intermetallic IrCo5 [P-62m], [1-100], [0001] shear strain component = +1.2% by HSE06 (remark: doubtful: the cell isn't fully relaxed) -> net spin moment 1.78 μB per atom
intermetallic Hf3Rh [Pm-3n] by MS-B86bl -> atomic volume 19.0 Å³/atom